crystal & space group & theory & per-atom electron population of the occupied Ge(4p) states & germanium 4p band centre (filled states only, Fermi level at zero) [eV] \\
\hline
Ba1 Ge2 Pt2 & I4/mmm, #139 & r²SCAN & 2.9 & -3.44 \\